Q: What does r²SCAN+rVV10 give for RbTlWS₄ (space group P2₁/m)?
A: The electric field gradient V_zz at W is 4.58 ×10²¹ V/m² and the electric field gradient asymmetry η at the tungsten nucleus is 0.38.

Task: estimate the r2SCAN result for GaSi₂₃ (space group Pm3̄n).
Answer: calculated VBM–CBM gap 0.00 eV

Task: estimate the r2SCAN result for YbIn3 (space group Pm-3m).
Answer: unscreened Drude ħω_p 5.42 eV, energy of the lowest plasmon mode 12.15 eV, −Re(ε)/Im(ε) at a wavelength of 633 nm 1.2, percentage of solar radiation absorbed by an opaque slab 22 %, visible light transmittance of a 10 nm film 17 % and mean ε2 over 800–2500 nm (interband only, no Drude term) 77

Q: What does r²SCAN + SOC give for Cs₃CdBr₅ (space group I4/mcm)?
A: The spin splitting ΔE_VB is 0.00 meV, the valence-band spin-splitting strength α_v is 0.00 eV Å, the spin splitting of the conduction band is 0.00 meV and the conduction band spin splitting parameter α_c is 0.00 eV Å.